Formula	Space group	Theory	Result
orthorhombic Sc2CoB6	No. 55	r2SCAN	maximum ρλ over the transport axes 39.1 ×10⁻¹⁶ Ω m²; degree of spin polarization of the current 46 %
tetragonal Y4BSe2S	No. 119	r2SCAN	DOS at the Fermi level 0.24 per eV per atom
orthorhombic ammonium sulfate	No. 33	r²SCAN+rVV10 shifted to the HSE06 gap	threshold energy for direct absorption of 1 per micrometer 8.62 eV; calculated blueshift of the absorption onset from the bandgap 1.35 eV; threshold energy for direct absorption of 10 per micrometer 9.29 eV; absorption coefficient at 589 nm from direct transitions 0.00 per μm; η_max of an ideal 0.5 μm thick solar cell (direct transitions only) 0.0 %
monoclinic Cs2Cd2Te2S	No. 12	r²SCAN+rVV10	tellurium 5p occupation number per atom 5.1; band center ε_5p − E_VBM of occupied Te states -1.47 eV; sulfur 3p occupation number per atom 5.4; band center ε_3p − E_VBM of occupied S states -1.15 eV
cubic MnZn6	No. 225	r2SCAN	manganese 3d occupation number per atom 6.1; occupied Mn 3d band center relative to the Fermi level -2.53 eV; zinc 3d occupation number per atom 10; occupied Zn 3d band center relative to the Fermi level -7.71 eV
SrLaNpO6	P-31c	r2SCAN	mean atomic volume 16 A^3/atom
Y4In5Ga2	P2/m	r2SCAN	second-order elastic constant C46 2.5 GPa
V6Mo5Pt	Immm	r2SCAN	σ_abs/V for a small spherical nanoparticle in water at λ = 400–700 nm 9.7 μm²/μm³; σ_abs/V for a small spherical nanoparticle in water at λ = 700–1350 nm 3.1 μm²/μm³
TaFeRuGe	F-43m	r2SCAN	tantalum 5d occupation number per atom 3.9; occupied Ta 5d band center relative to the Fermi level -3.41 eV; iron 3d occupation number per atom 6.9; occupied Fe 3d band center relative to the Fermi level -2.13 eV; ruthenium 4d occupation number per atom 7.5; occupied Ru 4d band center relative to the Fermi level -3.19 eV
monoclinic C7H4CdN4O3	No. 14	r²SCAN+rVV10	energy offset between the first and second valence bands 0.00 eV
Ti3Ni2Rh	P2/m	r2SCAN	DOS at the Fermi level 0.85 per eV per atom
trigonal barium dodecahydro-closo-dodecaborate	No. 159	r2SCAN	barium 5p occupation number per atom 6.0; band center ε_5p − E_VBM of occupied Ba states -10.90 eV; boron 2p occupation number per atom 2.4; band center ε_2p − E_VBM of occupied B states -2.25 eV; hydrogen 1s occupation number per atom 1.0; band center ε_1s − E_VBM of occupied H states -2.38 eV
tetragonal CaSc4In5	No. 123	r2SCAN	mean atomic volume 23 A^3/atom
hexagonal La3Mg2Ag3	No. 193	r2SCAN	Drude plasma frequency 2.51 eV; rms Fermi velocity ⟨v_F²⟩^(1/2) 2.80 ×10⁵ m/s; resistivity–mean free path product (ρλ) 24.0 ×10⁻¹⁶ Ω m²; ωp,min 2.12 eV; highest plasma frequency ωp in any direction 3.14 eV; ρ × λ (best axis) 16.9 ×10⁻¹⁶ Ω m²
tetragonal C20H20AgF6N4P	No. 82	r²SCAN+rVV10	mean atomic volume 10 A^3/atom
orthorhombic Ag6In5Ga	No. 71	r2SCAN	wavelength of the dip in reflectivity 550 nm; reflectivity at the dip 71 %